First-principles data

- La2O2Se in P-3m1, at 1 GPa: revTPSS calculated energy gap 2.45 eV
- Ca$_4$MgTe$_5$ (calcium magnesium telluride) in Immm: LDA (remark: doubtful) electron effective mass m* 0.33 m_e
- full-Heusler MnPd$_2$Sn: optPBE-vdW net magnetic moment μ 1.04 μB/atom; vs observed: saturation moment per atom = 1.05 μB
- tantalum(III) nitride in I4$_1$md, +1.6% equibiaxial strain in (001): GW (G0W0@HSE06) calculated minimum direct band gap 1.208 eV
- TiSn$_3$Te$_4$S$_4$ in P2/m: r²SCAN+rVV10 incompressibility 29 GPa
- Y$_3$AlC (yttrium aluminum carbide) in Pm$\bar{3}$m: HSE06 (remark: doubtful: differences from other cells or methods may come from unequal k-meshes, smearings or other settings) lowest ω$_{opt}$(Γ) (< 0 if imaginary) 113.9 cm-1
- Mg-Y-Cu compound MgYCu$_4$ in F$\bar{4}$3m: HSE06 calculated energy gap 0.00 eV
- LiCaSeCl in R3m: PBEsol electron effective mass m* 0.40 m_e